Computed values

r2SCAN meta-GGA predicts that Mn3Fe (space group Pmmm) has a largest atomic moment of 3.63 μB, a magnetisation of 1.22 T and a size of the spin polarisation at Fermi level of 34 %.